Calculated properties

K3NaFeCl6 (C2/m) by HSE06 => largest sphere-integrated Fe moment magnitude 3.63 μB
C8H9BrN2O4 (P-1) by r2SCAN+rVV10 => electric field gradient V_zz at Br 77.6 ×10²¹ V/m², η of the EFG at Br 0.10, Br NQCC (absolute value) 579 MHz, frequency of the uppermost Br NQR line 290 MHz
Ag2 Au1 Ca4 (R-3m) by r2SCAN => Ca 3d PDOS at E_F (states/eV/Ca atom) 1.00, Ag 4d PDOS at E_F (states/eV/Ag atom) 0.027, Au 5d PDOS at E_F (states/eV/Au atom) 0.037
F6 Ga1 Pu1 (Fm-3m) by r2SCAN+U => ⟨V_Bader⟩(Ga) 6.4 Å3, ⟨V_Bader⟩(Pu) 19.6 Å3, ⟨V_Bader⟩(F) 16.7 Å3
Cs3PuO4(OH)2·H2O (P21/c) by HSE06 => calculated minimum direct band gap 3.86 eV
LaCmO2Cl2 (P4mm) by r2SCAN => total magnetization 0.00 μB per formula unit
B2 Rh2 Sr1 (Fddd) by r2SCAN => nearest-neighbour Rh–B distance 2.10 Å, nearest-neighbour Sr–Rh distance 3.07 Å
Lu3 O10 U2 (C2/m) by HSE06 => calculated minimum direct band gap 1.76 eV